Computed values

| Compound | Space group | Case | Method | Result |
|---|---|---|---|---|
| A15 Mo₃Sn | Pm3̄n, #223 | -0.8% biaxial strain in the (110) plane | r2SCAN | density ρ 10.31 g/cm^3; average distance from each atom to its closest neighbor 2.610 angstrom; shortest Sn–X distance (X in the first shell) 2.830 angstrom; longest Sn bond length in the first coordination shell 2.857 angstrom; lattice strain Δd/d_0 of the (110) planes 0.692 % |
| NiAuTe | F-43m | - | vdW-DF3-opt1 | density of states N(E) averaged over approximately E_F ± 0.2 eV 0.526 states/eV per atom; Fermi-surface average of v_F 6.110 10⁵ m/s; Voigt–Reuss–Hill shear modulus 11.50 GPa; Young's modulus E in the Hill approximation 33.38 GPa; elastic tensor component C11 137.1 GPa; elastic tensor component C12 104.0 GPa |